Formula; Symmetry; Method; Remark; Energy of mixing from ZnGa2O4 and ZnAl2O4 in the Fd-3m structure [meV/atom]
ZnAlGaO4; Imma; HSE12s; doubtful: it includes the strain energy of another functional's geometry; 7.944